amorphous InGaZnO4 (a-InGaZnO4), In atom (bonded to 5 O; 3.55 Å from the defect) at an O vacancy (charge 0; the missing O was bonded to 2 In and 1 Ga; nearest metals Ga at 1.7 Å, In at 1.9 Å, In at 2.7 Å, In at 3.5 Å and In at 3.6 Å); LAK on r2SCAN geometries (remark: such values missed their lab check, which had only other elements; a learned potential made the glass); QCC C_Q for In-115: 132 MHz
amorphous multicomponent oxide with In, Ga and Zn cations in a mole ratio of 4:1:1, In atom (with a share of the trapped electrons; neighbours O at 2.06, 2.20, 2.25 and 2.38 Å; nearest metal In at 2.92 Å; 1.62 Å from the defect) at an O vacancy holding one H (charge -1; as H on metal; the missing O was bonded to 3 In and 1 Ga; nearest metals In at 1.6 Å, In at 1.7 Å, In at 2.5 Å, In at 3.3 Å and In at 3.4 Å); DFT (r2SCAN) (remark: such values missed their lab check, which had only other elements; a learned potential made the glass; it may ionize in a larger cell; metals trap two of the electrons, and in HSE06 such forms are almost never as stable as charge +1); QCC C_Q for In-115: -265 MHz; EFG tensor asymmetry: 0.35
amorphous oxide of In and Ga in the atomic ratio 1:5, In atom (bonded to 6 O; 3.91 Å from the defect) at an O vacancy holding one H (charge +1; as H on metal; the missing O was bonded to 3 Ga; nearest metals Ga at 1.8 Å, Ga at 1.8 Å, Ga at 2.2 Å, Ga at 3.5 Å and Ga at 3.9 Å); LAK on r2SCAN geometries (remark: such values missed their lab check, which had only other elements; a learned potential made the glass; the sign means little, as η is near 1); QCC C_Q for In-115: 122 MHz
amorphous oxide of In and Ga in the atomic ratio 2:1, In atom (bonded to 6 O; 3.56 Å from the defect) at interstitial H (charge -1; as H on metal; nearest metals In at 1.8 Å, In at 2.2 Å, In at 2.5 Å, In at 3.0 Å and In at 3.2 Å); DFT (r2SCAN) (remark: such values missed their lab check, which had only other elements; a learned potential made the glass; usually not the lowest form at this charge; includes a lasting rearrangement of the glass); QCC C_Q for In-115: -397 MHz; EFG tensor asymmetry: 0.69
amorphous In-Ga-Zn oxide (In:Ga:Zn = 10:1:1), In atom (with a share of the trapped electrons; neighbours O at 2.16, 2.24, 2.26 and 2.28 Å; nearest metal In at 2.76 Å; 5.26 Å from the defect) at interstitial H (charge -1; as a hydroxyl; nearest metals Zn at 2.5 Å, In at 2.6 Å, In at 2.6 Å, In at 3.0 Å and In at 3.3 Å); LAK on r2SCAN geometries (remark: such values missed their lab check, which had only other elements; a learned potential made the glass; it may ionize in a larger cell; metals trap two of the electrons, and in HSE06 such forms are almost never as stable as charge +1; the sign means little, as η is near 1); QCC C_Q for In-115: -317 MHz; EFG tensor asymmetry: 0.85
amorphous multicomponent oxide with In, Ga and Zn cations in a mole ratio of 1:3:6, In atom (bonded to 5 O; 3.83 Å from the defect) at an O vacancy (charge 0; the missing O was bonded to 2 Ga and 1 Zn; nearest metals Ga at 1.3 Å, Ga at 1.3 Å, Zn at 3.0 Å, Zn at 3.0 Å and Zn at 3.5 Å); LAK on r2SCAN geometries (remark: such values missed their lab check, which had only other elements; a learned potential made the glass; includes a lasting rearrangement of the glass); QCC C_Q for In-115: 181 MHz
amorphous multicomponent oxide with In, Ga and Zn cations in a mole ratio of 3:1:2, In atom (bonded to 5 O; 2.77 Å from the defect) at interstitial H (charge -1; as H on metal; nearest metals In at 1.8 Å, In at 2.0 Å, In at 2.8 Å, In at 3.0 Å and In at 3.4 Å); HSE06 on r2SCAN geometries (remark: such values missed their lab check, which had only other elements; a learned potential made the glass; usually not the lowest form at this charge; includes a lasting rearrangement of the glass); QCC C_Q for In-115: -233 MHz
amorphous In-Ga-Zn oxide (In:Ga:Zn = 2:1:1), In atom (bonded to 5 O at 2.07 to 2.24 Å), defect-free, quenched sample 6; DFT (r2SCAN) (remark: such values missed their lab check, which had only other elements; a learned potential made the glass); QCC C_Q for In-115: 169 MHz; EFG tensor asymmetry: 0.45
amorphous oxide of In and Ga in the atomic ratio 3:1, In atom (bonded to 5 O; 3.94 Å from the defect) at an O vacancy (charge 0; the missing O was bonded to 3 In and 1 Ga; nearest metals Ga at 1.6 Å, In at 1.9 Å, In at 2.4 Å, In at 2.5 Å and In at 3.7 Å); DFT (r2SCAN) (remark: such values missed their lab check, which had only other elements; a learned potential made the glass); QCC C_Q for In-115: 342 MHz; EFG tensor asymmetry: 0.48
amorphous multicomponent oxide with In, Ga and Zn cations in a mole ratio of 3:2:1, In atom (bonded to 5 O; 3.97 Å from the defect) at an O vacancy holding one H (charge -1; as H on metal; the missing O was bonded to 3 In and 1 Ga; nearest metals Ga at 1.6 Å, In at 1.7 Å, In at 2.3 Å, In at 2.5 Å and Ga at 3.7 Å); HSE06 on r2SCAN geometries (remark: such values missed their lab check, which had only other elements; a learned potential made the glass; it may ionize in a larger cell; metals trap two of the electrons, and in HSE06 such forms are almost never as stable as charge +1); QCC C_Q for In-115: 225 MHz
amorphous In2O3 (a-In2O3), In atom (bonded to 5 O at 2.07 to 2.21 Å), melt-quench model no. 1, without defects; LAK on r2SCAN geometries (remark: such values missed their lab check, which had only other elements; a learned potential made the glass); QCC C_Q for In-115: 145 MHz
amorphous multicomponent oxide with In, Ga and Zn cations in a mole ratio of 5:1:3, In atom (bonded to 5 O; to 6 O without the defect; 2.34 Å from the defect) at an O vacancy (charge 0; the missing O was bonded to 4 In; nearest metals In at 1.8 Å, In at 2.2 Å, In at 2.3 Å, In at 2.5 Å and In at 3.7 Å); HSE06 on r2SCAN geometries (remark: such values missed their lab check, which had only other elements; a learned potential made the glass); QCC C_Q for In-115: 301 MHz